Simulation summary

| Crystal | Space group | Case | Functional | Remark | γ_surf [J/m2] |
|---|---|---|---|---|---|
| AuNiSn6 | No. 148 | (11-20) surface, 12.7 Å film | r²SCAN+rVV10 | doubtful: it includes the strain energy of another functional's geometry | 0.70 |